BPSG dielectric containing three boron and two phosphorus atoms per 14 silicon atoms (represented by Si$_{28}$B$_{6}$P$_{4}$O$_{75}$), reaction P=O + H2 → P(H)-OH of one molecule with one P=O bond, at one 1.46 Å bond picked for a low transition state, with the attacked P bonded to O at 1.46, O at 1.56, O at 1.57 and O at 1.58 Å, and the double bond's O to 1 P, before the molecule comes
functional: r2SCAN+rVV10
remark: the glass is a bond-switching model
net Bader charge of the phosphorus atom under attack: 3.74 e
Bader atomic charge of O in the double bond: -1.46 e